At the HSE06 level, ordered Cs0.5Na0.5H in #194 shows a calculated smallest direct gap of 3.53 eV.

According to HSE06, Ba2IrCl in R-3m has a calculated smallest direct gap of 1.46 eV.

According to r2SCAN, V6Ge2C in C2/m has a bulk modulus K of 201 GPa.

At the r2SCAN level, Lu2TeO6 in P2/c shows a magnetic moment of 0.00 μB per atom.